| Compound | Symmetry | Method | Formation energy [eV per atom] | observed |
|---|---|---|---|---|
| GdZrNbB6 | P63/mmc | DFT-r2SCAN | -0.8 | - |
| RbFe2P4 | I4/mmm | DFT-r2SCAN | -0.3 | - |
| YWN3 | Ama2 | DFT-r2SCAN | -1.2 | - |
| B2O3 | Ccc2 | DFT-r2SCAN | -2.5 | B2O3 (amorphous, vitreous): formation enthalpy -1254.5 kJ/mol (298 K) |
| CoPtO3 | C2/m | r2SCAN+U | -0.9 | - |
| ScTiSiP | Cmcm | DFT-r2SCAN | -1.2 | - |
| Ba6Pb2AsH | Fm-3m | r2SCAN+rVV10 | -0.7 | - |
| Mn2VF6 | P42/mnm | r2SCAN+U | -3.0 | - |
| PbHgF4 | I4/mcm | DFT-r2SCAN | -2.1 | - |
| CuNiCl3 | R-3c | DFT-r2SCAN | -0.8 | - |
| NaCu5Se3 | P4/nmm | DFT-HSE06 | -0.4 | - |
| UZr2Nb2 | R-3m | DFT-PBE | 0.1 | - |
| Fe2BeSi | P4/nmm | DFT-r2SCAN | -0.2 | - |
| Yb2NiGa | Amm2 | DFT-r2SCAN | -0.4 | - |
| cubic potassium manganese trifluoride | - | r2SCAN+rVV10 | -3.0 | - |
| Ca2Hg3Tl3 | Pn-3m | DFT-r2SCAN | -0.3 | - |
| Ba2LaTaO6 | Fm-3m | DFT-HSE06 | -3.2 | - |
| Rb2MgBr4 | I4/mmm | r2SCAN+rVV10 | -1.9 | - |
| cuprous bromide-IV | - | rev-vdW-DF2 | -0.2 | CuBr (sphalerite, F-43m): formation enthalpy -25.1 kcal/mol (298 K) |
| ordered In0.5Al0.5F3 | Imma | DFT-r2SCAN | -3.3 | - |
| Ca2YCuS4 | C2/m | DFT-r2SCAN | -2.0 | - |
| Rb2Te3 | Immm | r2SCAN+rVV10 | -0.9 | - |
| Li6BN3 | R-3c | DFT-PBE | -0.6 | - |
| ScIrGa | P-62m | DFT-r2SCAN | -0.9 | - |